First-principles data

Calculations on AuAgSr2PSb (space group Cm) with rev-vdW-DF2 yield a Sr2Ag2PSb–Sr2Au2PSb mixing energy (P-6m2 endmembers as reference) of 2.306 meV atom⁻¹.